Computed values

CeCu2Al5 [#71] by r2SCAN → mean atomic volume 17 Å³ per atom